| formula | space group | system | method | result | experiment |
|---|---|---|---|---|---|
| Tl2Nb4O11 | C2/m | - | r2SCAN+rVV10 | total magnetic moment per atom 0.00 μB per atom | - |
| CaNiFeO(PO4)2 | Pnma | - | r2SCAN+U | crystal density 3.64 g/cm³; decomposition energy ΔE_d (compound minus competing phases) 45 meV/atom | - |
| In2SiO5 | Pnnm | - | DFT-r2SCAN | crystal density 4.90 g/cm³; decomposition energy ΔE_d (compound minus competing phases) 71 meV/atom; atomisation energy per atom 5.19 eV atom⁻¹ | - |
| Ti3GeN | #63 | V_N^{0} | DFT-r2SCAN | change in net magnetic moment per vacancy 0.00 Bohr magnetons | - |
| Lu2BeS4 | #62 | - | DFT-r2SCAN | total magnetic moment per atom 0.00 μB per atom | - |
| MgCrO4 | #12 | - | DFT-r2SCAN | formation enthalpy -2.26 eV atom⁻¹ | MgCrO4 (phase not stated): formation enthalpy -318.3 kcal/mol |
| VSbO2F6 | Amm2 | (010) surface | r2SCAN+rVV10 | VBM depth below vacuum (semi-local functional) 10.26 eV; electron affinity χ from a semilocal functional 6.71 eV | - |
| Li2MgCl4 | #227 | (100) slab | r2SCAN+rVV10 | valence band maximum below the vacuum level 8.12 eV | - |